Simulation summary

formula & system & theory & remark & result \\
\hline
In_4 on bare Ge(100)-p(2×2) featuring buckled surface dimers, no passivation & most stable structure that is 3D or stands on the surface & r2SCAN+rVV10 & may include a change of the surface itself & shortest In-In distance in the cluster 2.85 Å; min. distance to a surface germanium atom 2.64 Å; Bader net charge on the supported cluster (positive = electron-deficient) 0.83 e; Hirshfeld-partitioned net spin moment on the supported cluster 0.0 μ_B; energy to detach the cluster from the support with its shape held frozen (positive if bound) 5.48 eV \\
In_4 supported on β-Si3N4 (10-10) with 4.5 NH2 per nm² and 4.5 NH per nm² & energetically best arrangement flat on the substrate & r2SCAN+rVV10 & - & shortest In-In distance in the cluster 2.81 Å; min. distance to a surface nitrogen atom 2.33 Å; Bader net charge on the supported cluster (positive = electron-deficient) 0.02 e; Hirshfeld-partitioned net spin moment on the supported cluster 0.0 μ_B; energy to detach the cluster from the support with its shape held frozen (positive if bound) 2.12 eV \\